First-principles data

Crystal & Symmetry & System & Functional & Result \\
\hline
K₃Nb₃O₆(BO₃)₂ & No. 157 & - & r2SCAN with independent particles and HSE06's gap, at long wavelengths & static birefringence Δn (IPA) 0.004; long-wavelength refractive index (IPA) 1.97 \\
CaPdCuGe₂ & No. 119 & - & PBEsol & ρ 6.65 g/cm^3; Fermi-level density of states 0.45 per eV per atom \\
LiTaRu₂ & No. 225 & - & r2SCAN & formation energy per atom -0.2 eV/atom \\
YNi2 & I4/mmm & element: Ni & r2SCAN, with a core hole & mean Ni 2p3/2 core-level binding energy from core-hole calculations 852.29 eV; largest Ni 2p3/2 core-level shift between any two sites 0.05 eV \\
Hg₂MoO₄·H₂O & No. 15 & - & HSE06 & calculated bandgap 3.5 eV \\
Zr3Ru & P4/mmm & - & r2SCAN & net magnetization 0.0 μ_B/atom \\
Ca₂PdH₄ & No. 139 & - & a learned potential, which relaxed it where DFT didn't & MLFF-relaxed volume 12.15 Å3/atom; formation energy (MLIP relaxation, no DFT) -0.434 eV/atom; E_hull (ML potential only, no DFT relaxation) 161 meV/atom \\
ScNi₄Ga & No. 216 & - & r2SCAN & ρ 7.73 g/cm^3; signed distance to the hull of all other phases (positive above) 20 meV/atom; cohesive energy per atom 4.65 eV/atom; Fermi-level density of states 0.75 per eV per atom \\
TaSF₃ & No. 71 & - & r2SCAN+rVV10 & minimum optical vibrational frequency -242 cm^-1; highest zone-centre vibrational frequency including the LO shift 692 cm^-1 \\
MgGa & Pmma & - & r2SCAN, for the best-conducting or the mean polarisation & lowest plasmon energy for the electric field along the most conductive direction or averaged over directions 13.60 eV \\
Ba₃Mn₂Cd₄Sb₆ & No. 12 & transition: Néel & r2SCAN+rVV10 fit to orders & mean-field T_N from exchange constants fitted to magnetic orderings 464 K; θ_CW (fit to energies of magnetic configurations) -698 K; width of the magnon spectrum from mapping the energies of magnetic orders onto a spin model 36 meV; spin-wave velocity (total-energy mapping) 16.5 km s⁻¹ \\
Na2Sr2Ti4VSi2O16(PO4) & P1 & - & GW (G₀W₀@r2SCAN) & calculated bandgap 5.0 eV \\
ZrNiZn₂ & No. 216 & - & r2SCAN & formation energy per atom -0.3 eV/atom \\
TiTc₂ & No. 139 & - & r2SCAN & Fermi velocity 5.43 10⁵ m/s \\
HgCd & P4/mmm & - & linear response in PBEsol & EPC constant λ 0.96 \\
KBaIrH6 & P4/nmm & - & r2SCAN & formation energy per atom -0.6 eV/atom \\
WNi₄ & No. 87 & - & r2SCAN & ρ 12.24 g/cm^3; signed distance to the hull of all other phases (positive above) -7 meV/atom; cohesive energy per atom 5.38 eV/atom; Fermi-level density of states 0.87 per eV per atom \\
K₂Mn₂AsP & No. 99 & - & HSE06 & calculated minimum direct band gap 1.86 eV \\
monoclinic GaAlO₃ & No. 12 & - & r2SCAN & formation energy per atom -2.7 eV/atom \\
CsAcAu₂Hg₂ & No. 164 & - & r2SCAN & ρ 9.81 g/cm^3; signed distance to the hull of all other phases (positive above) 52 meV/atom; cohesive energy per atom 2.55 eV/atom; Fermi-level density of states 0.59 per eV per atom \\
CuGePSe & No. 160 & - & r2SCAN & ρ 5.02 g/cm^3; signed distance to the hull of all other phases (positive above) 24 meV/atom; cohesive energy per atom 3.62 eV/atom; Fermi-level density of states 0.12 per eV per atom \\
MgVPt & F-43m & - & PBE & cell volume per atom 19 Å3/atom \\
LiMgPdSi & No. 216 & - & r2SCAN & ρ 4.84 g/cm^3; signed distance to the hull of all other phases (positive above) 4 meV/atom; cohesive energy per atom 3.53 eV/atom; Fermi-level density of states 0.27 per eV per atom \\
La₂(CN₂)₃ & No. 167 & - & r2SCAN, of the electrons alone, at long wavelengths & index of refraction 1.859; birefringence 0.491 \\